crystal, case, functional, remark, electronic contribution to the reaction energy [eV], "reaction free energy ΔG(T = 200 °C, pi = 1 bar for each gas) [eV]", "reaction free energy ΔG(T = 300 °C, pi = 1 bar for each gas) [eV]", "reaction free energy ΔG(T = 400 °C, pi = 1 bar for each gas) [eV]"
"conversion of 5 gaseous Ti(N(CH3)2)4 and 3 gaseous SiCl4 into solid Ti5Si3, 20 gaseous CH3NCH2, 4 gaseous H2 and 12 gaseous HCl", -, rev-vdW-DF2, "this method missed its lab check, putting depositions too far uphill", 35.76, 13.10, 9.08, 5.03
the reaction Ir(C2H4)2(acac)(g) + 7 NH3(g) → Ir(s) + 7 HCN(g) + 2 CO(g) + 29/2 H2(g), acac: acetylacetonate, optB88-vdW//rev-vdW-DF2, "this method missed its lab check, putting depositions too far uphill", 16.70, 3.41, 1.34, -0.76
reaction Rh(MeCp)(chd)(g) + 33/4 O2(g) → Rh(s) + C6H6(g) + 6 CO2(g) + 9/2 H2O(g), "chd: 1,3-cyclohexadiene", rev-vdW-DF2, "this method missed its lab check, putting depositions too far uphill", -34.84, -36.05, -36.34, -36.63
reaction Mo(C6H6)2(g) + 8/3 SiH3Cl(g) → MoSi2(s) + 2 C6H6(g) + 2/3 SiCl4(g) + 4 H2(g), -, optB88-vdW//rev-vdW-DF2, "this method missed its lab check, putting depositions too far uphill", -3.03, -4.63, -4.94, -5.25
the reaction HfI4(g) + 1/2 H2(g) + NH3(g) → HfN(s) + 4 HI(g), -, optB88-vdW//rev-vdW-DF2, "this method missed its lab check, putting depositions too far uphill", 2.27, 1.04, 0.87, 0.70
reaction Co(CH2CHCH2)(CO)3(g) + 1/2 H2(g) → Co(s) + CH3CHCH2(g) + 3 CO(g), -, r2SCAN+rVV10//rev-vdW-DF2, "this method missed its lab check, putting depositions too far uphill", 1.96, 0.04, -0.33, -0.70
reaction 5 AlH3(N(CH3)3)(g) + ZrBr4(g) → ZrAl3(s) + 2 AlHBr2(g) + 5 N(CH3)3(g) + 13/2 H2(g), -, rev-vdW-DF2, "this method missed its lab check, putting depositions too far uphill", 0.37, -4.36, -5.27, -6.18
reaction Pt(MeCp)(CH3)3(g) + 41/2 O3(g) → Pt(s) + 9 CO2(g) + 11/2 H2(g) + 41/2 O2(g) + 5/2 H2O(g), -, rev-vdW-DF2, "this method missed its lab check, putting depositions too far uphill", -68.56, -79.34, -81.47, -83.56
the reaction 2 Ni(dmap)2(g) + SiHCl3(g) + H2(g) → Ni2Si(s) + 2 Hdmap(g) + 2 CH3N(CH3)CH2C(CH3)O(g) + 3 HCl(g), "Hdmap: 1-dimethylamino-2-propanol, dmap: 1-dimethylamino-2-propoxide", RPBE//rev-vdW-DF2, "this method missed its lab check, putting depositions too far uphill", -0.56, -3.76, -4.39, -5.02
the reaction Cu(dmap)2(g) + 2 Al(CH3)3(g) → Cu(s) + 2 Al(dmap)(CH3)2(g) + 2 CH3(g), dmap: 1-dimethylamino-2-propoxide, rev-vdW-DF2, "this method missed its lab check, putting depositions too far uphill", -1.20, -1.73, -1.82, -1.91
the reaction 1/2 [CoCl2]2(g) + 3 SiH3CH3(g) → CoSi2(s) + SiCl2(g) + 9/2 H2(g) + 3 CH3(g), -, rev-vdW-DF2, "this method missed its lab check, putting depositions too far uphill", 3.93, 0.61, 0.02, -0.57
W(s) formation from W(CO)6(g) and 4 CH3CH2OH(g) with 6 CH3CHO(g) and 2 CO2(g) as by-products, -, optB88-vdW//rev-vdW-DF2, "this method missed its lab check, putting depositions too far uphill", 1.25, -1.19, -1.62, -2.04
HfBr4(g) + 4 SiH4(g) → HfSi2(s) + 2 SiBr2(g) + 8 H2(g), -, rev-vdW-DF2, "this method missed its lab check, putting depositions too far uphill", 2.95, -0.09, -0.66, -1.25
reaction 2 Ni(EtCp)2(g) + 3 AlI3(g) + 5/2 H2(g) → Ni2Al3(s) + 4 cyclo[C(CHCH3)CHCHCHCH](g) + 9 HI(g), -, RPBE//rev-vdW-DF2, "this method missed its lab check, putting depositions too far uphill", 7.17, 2.66, 1.89, 1.11
reaction Ni(tmeda)Cl2(g) + 2 AlH3(N(CH3)3)(g) → Ni(s) + 2 AlCl(g) + 2 N(CH3)3(g) + 2 C2H2(g) + 2 HCN(g) + 8 H2(g), tmeda: tetramethylethylenediamine, optB88-vdW//rev-vdW-DF2, "this method missed its lab check, putting depositions too far uphill", 11.03, 0.42, -1.43, -3.30
reaction Ni(iPr-amd)2(g) + 5 Al(CH3CH(CH2)CH3)3(g) → NiAl3(s) + 2 Al(CH3CH(CH2)CH3)2(iPr-amd)(g) + 11 CH3C(CH2)CH3(g) + 11/2 H2(g), "iPr-amd: N,N'-diisopropylacetamidinate", r2SCAN+rVV10//rev-vdW-DF2, "this method missed its lab check, putting depositions too far uphill", 2.45, -7.71, -9.50, -11.30
reaction HfCl4(g) + 5/2 SiHCl3(g) + 3/2 H2(g) → HfSi(s) + 3/2 SiCl4(g) + 11/2 HCl(g), -, RPBE//rev-vdW-DF2, "this method missed its lab check, putting depositions too far uphill", 5.21, 4.10, 3.87, 3.65
reaction 2 Mo(CO)6(g) + 3/2 (CH3)2NNH2(g) → Mo2N(s) + 3/2 HN(CH3)2(g) + 12 CO(g) + 1/2 NH3(g), -, rev-vdW-DF2, "this method missed its lab check, putting depositions too far uphill", 7.61, -0.38, -1.89, -3.38
reaction Ru(dmpd)2(g) + 8 O3(g) → Ru(s) + 10 CO2(g) + 4 CO(g) + 11 H2(g), "dmpd: 2,4-dimethylpentadienyl", RPBE//rev-vdW-DF2, "this method missed its lab check, putting depositions too far uphill", -53.67, -65.70, -67.82, -69.94
reaction MoH2Cp2(g) + 2/3 H2(g) → Mo(s) + 10/3 CH3CCH(g), -, r2SCAN+rVV10//rev-vdW-DF2, "this method missed its lab check, putting depositions too far uphill", 4.52, 2.71, 2.32, 1.94
reaction ScCp3(g) + SiH3CH3(g) → ScSi(s) + 43/14 CpH(g) + 9/14 CH4(g), -, optB88-vdW//rev-vdW-DF2, "this method missed its lab check, putting depositions too far uphill", 1.78, 0.61, 0.35, 0.11
the reaction RhF6(g) + 2 Al(CH3)2Cl(g) + 3 H2(g) → RhAl(s) + Al(CH3)Cl2(g) + 3 CH3(g) + 6 HF(g), -, RPBE//rev-vdW-DF2, "this method missed its lab check, putting depositions too far uphill", -4.29, -6.91, -7.47, -8.03
reaction Cu(hfac)(vtms)(g) + [AlI3]2(g) + 2 H2(g) → CuAl(s) + Al(hfac)I2(g) + vtms(g) + 4 HI(g), "hfac: hexafluoroacetylacetonate, vtms: vinyltrimethylsilane, SiC5H12", r2SCAN+rVV10//rev-vdW-DF2, "this method missed its lab check, putting depositions too far uphill", 2.46, 0.81, 0.51, 0.21